Simulation summary

LaIr2GaP (P4/nmm)
functional: r²SCAN
electron occupation of the 5d subshell per lanthanum atom: 2.2
La 5d-band center vs. EF (occupied states): -3.23 eV
electron occupation of the 4f subshell per lanthanum atom: 0.2
La 4f-band center vs. EF (occupied states): -2.16 eV
electron occupation of the 5d subshell per iridium atom: 7.9
Ir 5d-band center vs. EF (occupied states): -3.27 eV

MnIr3 (Cmmm)
functional: r²SCAN
electron occupation of the 3d subshell per manganese atom: 5.6
Mn 3d-band center vs. EF (occupied states): -3.08 eV
electron occupation of the 5d subshell per iridium atom: 7.9
Ir 5d-band center vs. EF (occupied states): -3.61 eV

KHg(OCN)3 (Pnma)
functional: r²SCAN
electron occupation of the 2p subshell per oxygen atom: 4.6
O 2p-band center vs. VBM (occupied states): -4.40 eV
electron occupation of the 2p subshell per nitrogen atom: 4.0
N 2p-band center vs. VBM (occupied states): -2.82 eV

Ta2Ni9Ga (P4/mmm)
functional: r²SCAN
electron occupation of the 5d subshell per tantalum atom: 4.1
Ta 5d-band center vs. EF (occupied states): -4.22 eV
electron occupation of the 3d subshell per nickel atom: 8.8
Ni 3d-band center vs. EF (occupied states): -2.76 eV
electron occupation of the 4s subshell per gallium atom: 1.3
Ga 4s-band center vs. EF (occupied states): -7.92 eV